First-principles data

Ge1 Ni1 Pd1 Zr1 (space group #216)
functional: HSE
density of states within about 0.2 eV of the Fermi level: 0.316 states/eV per atom
mean Fermi velocity: 5.662 10⁵ m/s